Calculations on Ni5Cu3 (No. 166) with DFT (r2SCAN) yield an average vacancy-set energy of 1.32 eV.